Simulation summary

crystal & symmetry & system & method & remark & result \\
\hline
Zr-Al compound ZrAl & Cmcm & antisite mixing between the sublattices, long-range order parameter S = 0.00, with 1 fully ordered and 0 fully disordered & r2SCAN on PBEsol geometries & the lattice partly rebuilt itself on relaxing; a cell changed shape, which a film might not allow & rough share of the projected density of states at the Fermi level (on Zr) 93 %; rough share of the projected density of states at the Fermi level (on Al) 7 % \\
HfN (hafnium nitride) & Fm$\bar{3}$m & F randomly substituted for N, concentration 6% on the nitrogen sublattice, 2.9 per 100 sites overall & r2SCAN on PBEsol geometries & - & rough share of the projected density of states at the Fermi level (on Hf) 84 %; rough share of the projected density of states at the Fermi level (on N) 15 %; rough share of the projected density of states at the Fermi level (on F) 1 % \\
Rh & Fm$\bar{3}$m & F randomly substituted for Rh, 12.0 defects per 100 lattice sites & r2SCAN on PBEsol geometries & the lattice partly rebuilt itself on relaxing & rough share of the projected density of states at the Fermi level (on Rh) 98 %; rough share of the projected density of states at the Fermi level (on F) 2 % \\
TiSi$_{2}$ (titanium silicide) & Fddd & Ar randomly substituted for Si, concentration 9% on the silicon sublattice, 6.2 per 100 sites overall & r2SCAN on PBEsol geometries & many defects may have changed form on relaxing & rough share of the projected density of states at the Fermi level (on Ti) 81 %; rough share of the projected density of states at the Fermi level (on Si) 17 %; rough share of the projected density of states at the Fermi level (on Ar) 2 % \\
WC & P-6m2 & randomly placed Ta atoms on W sites, 2.9 per 100 lattice sites, or 6% of the W sites & r2SCAN on PBEsol geometries & - & rough share of the projected density of states at the Fermi level (on W) 80 %; rough share of the projected density of states at the Fermi level (on C) 14 %; rough share of the projected density of states at the Fermi level (on Ta) 7 % \\
W & Im$\bar{3}$m & F randomly substituted for W, 6.0 defects per 100 lattice sites & r2SCAN on PBEsol geometries & many defects may have changed form on relaxing & rough share of the projected density of states at the Fermi level (on W) 99 %; rough share of the projected density of states at the Fermi level (on F) 1 % \\
Ru & P6$_{3}$/mmc & Zr randomly substituted for Ru, 3.1 defects per 100 lattice sites & r2SCAN on PBEsol geometries & - & rough share of the projected density of states at the Fermi level (on Ru) 99 %; rough share of the projected density of states at the Fermi level (on Zr) 1 % \\